First-principles data

Task: estimate the r2SCAN-D4//ωB97X-D3(BJ) result for the gas-phase dissociative electron attachment e⁻ + SnCl3(NHtBu) → SnCl2(NHtBu)⁻ + Cl (remark: not checked against measurements).
Answer: thermochemical threshold energy at 0 K 0.27 eV

Q: What does HSE06+rVV10 on r2SCAN+rVV10 geometries give for isolated Ir atom on substrate-free 1T-PtSe2 single layer with a cross-layer Se vacancy pair on nearest-neighbour top and bottom sites (where it lands, in a periodic sheet of 46 atoms)?
A: The highest filled level relative to the vacuum (on the atom's side) is -5.75 eV and the lowest empty level relative to the vacuum (on the atom's side) is -4.59 eV.

Task: estimate the r2SCAN on HSE06 geometries result for a Co_{Ga} center in IGZO (P2/m) (Ga and Zn ordered in rows, charge +1, spin 3/2, about Cs symmetry, nucleus: O with 1 Co at 1.84 Å, 1 Ga at 1.93 Å and 1 Zn at 2.04 Å, 1.84 Å from the atom with the most spin, mean of 2 alike) (remark: the ground state is unsure).
Answer: quadrupole coupling eQVzz/h of ¹⁷O 4.87 MHz and net spin on the atom (in its Voronoi cell) 0.226 electrons

Task: estimate the HSE06 on r2SCAN geometries result for a Zn atom (bonded to 4 O; 3.38 Å from the defect) at interstitial H (charge +1; as a hydroxyl; nearest metals Zn at 2.3 Å, Zn at 2.5 Å, In at 2.7 Å, Ga at 2.9 Å and Ga at 3.0 Å) in amorphous In-Ga-Zn-O (In:Ga:Zn = 2:2:1) (remark: such values missed their lab check; a learned potential made the glass; includes a lasting rearrangement of the glass).
Answer: quadrupole coupling C_Q of ⁶⁷Zn 17.9 MHz

Task: estimate the ωB97M-V//PBE0-D3(BJ) result for the gas-phase reaction SnMe3I → SnMe3 + I.
Answer: bond dissociation enthalpy at 298 K 285.9 kJ/mol, Gibbs energy of reaction at 298 K and 1 bar 247 kJ/mol, Gibbs energy of reaction at 500 K and 1 bar 219 kJ/mol and Gibbs energy of reaction at 700 K and 1 bar 192 kJ/mol

Q: What does B2GP-PLYP-D3(BJ)//ωB97X-D3(BJ) give for the gas-phase dissociation SiH3(NEt2) → SiH3 + NEt2 (remark: not checked against measurements)?
A: The bond dissociation energy at 0 K is 3.75 eV.

Q: What does rev-vdW-DF2//r2SCAN+rVV10 give for the reaction HBr(g) → Br(surface) + 1/2 H2(g) on NiAl(110) + 8.7 Br/nm² (adsorbed on the bare surface) (0.92 nm² cell) (remark: r2SCAN+rVV10 missed its lab check)?
A: The mean reaction energy (from zero up to this coverage) is -1.23 eV.

Task: estimate the r2SCAN+rVV10 on rescaled rev-vdW-DF2 geometries result for Si in place of one W atom 1.2 Å below the Si-terminated tetragonal WSi2(112) surface (Si relaxes off the site) (remark: the same calculation in rev-vdW-DF2 missed its lab check on pure metals).
Answer: substitution energy (Si taken from solid Si, W returned to solid W) 3.09 eV and segregation energy (from the like site 5.1 Å deep, negative if this site is favored) -0.93 eV

Q: What does RPBE on rescaled r2SCAN geometries give for interstitial N in Nb (Im-3m) (most stable site, N next to 6 Nb, N taken from N2 gas) (remark: the same calculation in r2SCAN missed its lab check on heats of solution)?
A: The solution energy (without zero-point energy) is -2.10 eV and the solution energy (with zero-point energy from r2SCAN) is -2.07 eV.

Task: estimate the RPBE//rev-vdW-DF2 result for the reaction CH2CHCHCH2* → CH2CHCHCH* + H* on N/Ti-terminated TiN(100).
Answer: activation barrier from the adsorbed reactant 1.95 eV and energy of the transition state relative to the gas-phase reactant 1.88 eV

Q: What does scalar-relativistic r2SCAN give for the N + Zr system (two neutral atoms in free space) (lowest electronic state found, spin-unrestricted)?
A: The net number of unpaired spins (0.45 Å apart) is 3, the net number of unpaired spins (0.5 Å apart) is 3, the net number of unpaired spins (0.6 Å apart) is 3, the net number of unpaired spins (0.7 Å apart) is 3, the net number of unpaired spins (0.8 Å apart) is 3 and the net number of unpaired spins (0.9 Å apart) is 1.

Q: What does RPBE//rev-vdW-DF2 give for CH3C(O)2CHC(CH2)O adsorbed on the Mo (111) facet (remark: the same calculation in rev-vdW-DF2 missed its lab check)?
A: The formation energy (against CH4(g), H2O(g) and H2(g)) is 4.68 eV.

Task: estimate the optB88-vdW//rev-vdW-DF2 result for CH2CHCH adsorbed on Ni(111) (remark: the same calculation in rev-vdW-DF2 missed its lab check).
Answer: formation energy (against CH4(g) and H2(g)) 2.66 eV

Q: What does r2SCAN+rVV10//rev-vdW-DF2 give for CH3CCH(ads) → CH2CCH(ads) + H(ads) on Al-terminated RuAl(100) (remark: the same calculation in rev-vdW-DF2 missed its lab check; the program warned about an electronic state)?
A: The activation barrier from the adsorbed reactant is 1.52 eV.

Task: estimate the HSE06 result for As on Zr's site in ZrO2 (Pca21) (remark: this method missed its lab check).
Answer: highest stable charge 1 e and lowest stable charge -1 e

Task: estimate the HSE06 (partly with r2SCAN force constants) + T-matrix and Boltzmann transport result for a Ta_{In} center in zincblende indium arsenide (charge +2, no free-carrier scattering) (remark: the same calculation in r2SCAN missed its lab check on dopants that give free carriers; the defect's scattering is probably a little low; the change in the bonds probably reaches beyond the atoms calculated; from a small supercell, whose images affect the defect strongly).
Answer: threshold defect concentration (lowering the lattice thermal conductivity at 300 K by 10%) 7.7e+18 cm⁻³ and threshold defect concentration (lowering the lattice thermal conductivity at 300 K by 50%) 1.1e+20 cm⁻³